At the PBEsol + Landauer transport level, the Σ27 (552)[1-10] symmetric tilt grain boundary in CsCl-type RuAl (remark: the same calculation in r2SCAN missed its lab check on pure metals' clean boundaries; its magnetic state is unsure) shows a spin-up areal resistance of 2.53 fΩ m² and a specific resistance, ↓ spin channel only of 2.52 fΩ m².
According to r2SCAN + Landauer transport, O at 27.6 atoms per nm² sandwiched by CsCl-type NiAl(110) on either side (listed from the bottom up, close-packed rows parallel) (remark: this method missed its lab check on sharp joins of pure metals; an idealized interface; tunneling, so only an order of magnitude; it has moments that may be an artifact; a lower structure may exist) has a spin-up areal resistance of 297 fΩ m² and a specific resistance, ↓ spin channel only of 391 fΩ m².
According to r2SCAN + Landauer transport, cobalt at the symmetric [-111] tilt boundary Σ7 (321) of fcc rhodium (substituting for Rh, 1.23 solute atoms per nm²) (remark: this method missed its lab check on pure metals' clean boundaries; what a magnetic solute adds depends strongly on the functional; may not be converged) has a spin-up areal resistance of 0.979 fΩ m² and a specific resistance, ↓ spin channel only of 1.03 fΩ m².
At the LDA + Landauer transport level, Co at the Σ7 (321)[-111] symmetric tilt grain boundary in bcc W (substituting for W, 5.32 solute atoms per nm²) (remark: the same calculation in r2SCAN missed its lab check on pure metals' clean boundaries; the solute changed the boundary's structure; what a magnetic solute adds depends strongly on the functional; the functionals differ on the solute's moment; may not be converged; its magnetic state is unsure) shows a spin-up areal resistance of 2.83 fΩ m² and a specific resistance, ↓ spin channel only of 2.83 fΩ m².